{"formula": "Ca-Mg-Y compound CaMg₆Y₂", "sg": "P6/mmm", "case": "(101̄0) slab, 15.6 Å film", "xc": "DFT-r2SCAN", "mean distance to the nearest neighbour [Å]": 3.155, "distance between the film's outermost nuclei [Å]": 13.31, "shortest distance between two atoms [Å]": 2.946}
{"formula": "Zr-Ta-Ir compound ZrTaIr₂", "sg": "P4/mmm", "case": "(110) slab, 4.2 Å film", "xc": "DFT-r2SCAN", "mean distance to the nearest neighbour [Å]": 2.677, "distance between the film's outermost nuclei [Å]": 2.256, "shortest distance between two atoms [Å]": 2.592}
{"formula": "Sn₂AsTe(112̄0)", "sg": "R3̄m", "case": "6.3 Å film", "xc": "DFT-r2SCAN", "mean distance to the nearest neighbour [Å]": 2.877, "distance between the film's outermost nuclei [Å]": 4.133, "shortest distance between two atoms [Å]": 2.786}
{"formula": "HfSbSe₄", "sg": "C2/m", "case": "2D sheet, 2 layers", "xc": "r²SCAN+D3(BJ)", "mean distance to the nearest neighbour [Å]": 2.690, "height between the outermost atoms [Å]": 9.368, "mean spacing of the layers [Å]": 6.189}
{"formula": "In₃GaAsSb₃(112̄0)", "sg": "R3m", "case": "8.9 Å film", "xc": "DFT-r2SCAN", "mean distance to the nearest neighbour [Å]": 2.688, "distance between the film's outermost nuclei [Å]": 7.668, "shortest distance between two atoms [Å]": 2.621}
{"formula": "Au-Cu compound AuCu₈", "sg": "I4/mmm", "case": "(100) slab, 11.6 Å film", "xc": "DFT-r2SCAN", "mean distance to the nearest neighbour [Å]": 2.482, "distance between the film's outermost nuclei [Å]": 10.09, "shortest distance between two atoms [Å]": 2.423}
{"formula": "Cu-Al compound CuAl₆", "sg": "I4/mmm", "case": "(001) slab, 13.4 Å film", "xc": "DFT-r2SCAN", "mean distance to the nearest neighbour [Å]": 2.721, "distance between the film's outermost nuclei [Å]": 11.42, "shortest distance between two atoms [Å]": 2.587}
{"formula": "niobium cobalt boride NbCoB₂", "sg": "Pnma", "case": "(010) slab, 4.7 Å film", "xc": "DFT-r2SCAN", "mean distance to the nearest neighbour [Å]": 1.960, "distance between the film's outermost nuclei [Å]": 3.175, "shortest distance between two atoms [Å]": 1.774}
{"formula": "MoO2", "sg": "Fm-3m", "case": "(110) surface, 8.7 Å film", "xc": "DFT-HSE06", "mean distance to the nearest neighbour [Å]": 2.051, "distance between the film's outermost nuclei [Å]": 6.905, "shortest distance between two atoms [Å]": 1.990}
{"formula": "lithium lutetium fluoride LiLuF₄", "sg": "I4₁/a", "case": "(001) slab, 10.5 Å film", "xc": "DFT-HSE06", "mean distance to the nearest neighbour [Å]": 1.957, "distance between the film's outermost nuclei [Å]": 9.778, "shortest distance between two atoms [Å]": 1.885}
{"formula": "Sr2Cu2Zn", "sg": "Immm", "case": "(100) surface, 8.5 Å film", "xc": "DFT-r2SCAN", "mean distance to the nearest neighbour [Å]": 2.687, "distance between the film's outermost nuclei [Å]": 6.888, "shortest distance between two atoms [Å]": 2.383}
{"formula": "Mn-Co compound MnCo₅", "sg": "P4/mmm", "case": "(110) slab, 3.4 Å film", "xc": "DFT-PBEsol", "mean distance to the nearest neighbour [Å]": 2.356, "distance between the film's outermost nuclei [Å]": 2.099, "shortest distance between two atoms [Å]": 2.324}